First-principles data

RPBE//r2SCAN+rVV10 run on bare TiN(100), etch step *NH2 + *NH → *N + NH3(g) (NH3 forming from NH2 and a neighbouring NH; once the site has reacted with 3 HBr), 1.16 nm² cell (remark: not checked against measurements; other bonds change too; the initial surface may have a lower form; the reference surface relaxed to a lower form) finished: reaction energy (to separated products), optimal site found = -0.65 eV
r2SCAN+rVV10 run on amorphous SnO2, reaction Sn-O + NH3 → Sn-NH2 + H-O of one molecule with one Sn-O bond, at one 2.01 Å bond picked for a low transition state, with the attacked Sn bonded to 6 O, and the leaving O to 3 Sn at angles of 132° and 138° to the bond (remark: this method missed its lab check on reaction energies; a learned potential made the glass; other bonds change too; the search is unsure in glasses with a metal; the attacked bond doesn't fully break) finished: E(product) − E(empty glass) − E(free molecule) = -0.41 eV
r2SCAN+rVV10 run on Al(111) clean surface, reaction Me* → CH2* + H* (ligand's decomposition on a metal; following CH4 → Me* + H), slab model with a 1.10 nm² lateral cell (remark: not checked against measurements) finished: reaction energy ΔE = 0.87 eV
rev-vdW-DF2 run on elementary step Al(CH3)I2* → Al(CH3)I* + I* on the Al/Cu-terminated θ-CuAl2(101) surface (remark: this method puts whole depositions too far uphill) finished: reaction energy E_rxn, non-interacting separate adsorbates = -0.15 eV